crystal  case  functional  Re-C distance [Å]
gaseous ReMe⁻  sextet, anion of: methylrhenium  ωB97X-D3(BJ)  2.187